LAK on r2SCAN geometries predicts that GaSb (F-43m) with Cd on 3.12% of the Ga sites (5.5×10²⁰ cm⁻³) (periodic array of neutral dopants, at the undoped r2SCAN+rVV10 lattice, no spin-orbit coupling) (remark: not checked against measurements) has a band velocity relative to the undoped band's (corrected for the array's band folding, at the Fermi surface) of 0.99, a spectral weight kept by the unfolded band (at the Fermi surface) of 90 %, a share of the band on Cd (at the Fermi surface) of 2.5 % and a share of the band on the replaced atom before doping (at the Fermi surface) of 0.8 %.
ωB97M-V//r2SCAN+rVV10 predicts that the reaction Hf* + 4 F* + HNMe2(g) → Hf vacancy + HfF3(NMe2)(g) + HF(g) at a top Hf atom (originally bonded to 6 F; already out on the surface, 6.3 Å from its lattice site) on F-covered monoclinic HfO₂(-111), 18.3 F atoms/nm² (in a rebuilt form of the surface, 1.31 nm² cell) (remark: r2SCAN+rVV10 missed its lab check on which materials etch; the surface has many rebuilt forms, and lower ones may exist; the surface is metastable, as it has a lower form) has an overall reaction energy per atom removed of 3.69 eV.